Computed values

When Ta2Nb2CN3 (space group P3m1) is calculated with PET-OMat-S (machine-learned potential), the arithmetic mean of the Voigt and Reuss shear moduli is 162.3 GPa, the isotropic Young's modulus in the Voigt–Reuss–Hill (VRH) scheme is 416.7 GPa and the maximum phonon frequency at Γ (simulation cell) is 702.8 1/cm.
When N2 O1 Si1 Ti1 (space group Cc) is calculated with DFT-PBEsol, the arithmetic mean of the Voigt and Reuss shear moduli is 44.29 GPa, the isotropic Young's modulus in the Voigt–Reuss–Hill (VRH) scheme is 116.8 GPa and the isotropic Poisson ratio (VRH) is 0.319.
We ran SevenNet-l3i5 (machine-learned potential) on Al3 As1 Ga3 P5 (space group Cm) and found that its arithmetic mean of the Voigt and Reuss shear moduli is 39.06 GPa, its isotropic Young's modulus in the Voigt–Reuss–Hill (VRH) scheme is 100.3 GPa, its maximum phonon frequency at Γ (simulation cell) is 403.2 1/cm, its ΔH_mix relative to GaAlAs2 (P1) and GaAlP2 (P1) is 1.873 meV/atom, its isotropic Poisson ratio (VRH) is 0.284 and its empirical Vickers hardness estimate is 5.898 GPa.
We ran PET-OMat-S+D3(BJ) (machine-learned potential) on Al3 In1 N6 Sc2 (space group P31m) and found that its arithmetic mean of the Voigt and Reuss shear moduli is 68.62 GPa, its isotropic Young's modulus in the Voigt–Reuss–Hill (VRH) scheme is 179.9 GPa, its C11 is 253.4 GPa, its C12 is 102.5 GPa, its C13 is 109.9 GPa and its C33 is 277.5 GPa.